According to PBE, Li2AuBi in Fm-3m has a formation energy from the elements of -0.44 eV per atom.

At the PBEsol level, SrHfSe3 in Pm-3m shows a lowest optical phonon frequency at Γ (imaginary shown as negative) of -69.35 cm-1.